vdW-DF3-opt1 predicts that CSiZr$_2$ (P6$_3$/mmc, no. 194) has a volume of 16.0 Å³ per atom. PET-OMAD-S (machine-learned potential) predicts that BiLi$_3$O$_4$ (P2/c, no. 13) has a volume of 10.2 Å³ per atom.